Computed values

formula  symmetry  functional  absorption cross section per particle volume (C_abs/V) for a small sphere immersed in water, 400 to 700 nm [μm²/μm³]  absorption cross section per particle volume (C_abs/V) for a small sphere immersed in water, 700 to 1350 nm [μm²/μm³]
AgAu2Cu2  P4/mbm  r2SCAN  24  3.0
Au10CaGa2  Fmmm  r2SCAN  23  2.9
Ca4AuIn  P21/m  r2SCAN  41  6.4
Bi4Ca3Sc2  C2/m  r2SCAN+rVV10  13  3.1
Co3Rh3V2  Pmmm  r2SCAN  7.6  2.5
AlCo2U2  P4/mbm  r2SCAN  11  3.5
Mg2Sc2Ti  I4/mmm  r2SCAN  17  4.2
ordered Hf1.5Zr0.5Pt  P4mm  r2SCAN  14  5.0